Crystal  Space group  Case  Functional  Remark  Density of states within about 0.4 eV of the Fermi level [states/eV per atom]
RhAl2  Fm-3m  Ni substituting for Al, 1 in 16  revTPSS  doubtful  0.497